DFT results

With r²SCAN, we obtain for wurtzite BeS (P6₃mc, #186) (-1% biaxial strain in the (0001) plane) a lowest zone-center optical phonon frequency (negative if imaginary) of 165.5 cm^-1, an average κL at 300 K of 138.4 W/m-K, an in-plane (⊥ c) lattice thermal conductivity at 300 K of 141.9 W/m-K, a c-axis phonon thermal conductivity κph at T = 300 K of 131.5 W/m-K and an average κL at 300 K (isotopically pure) of 149.1 W/m-K.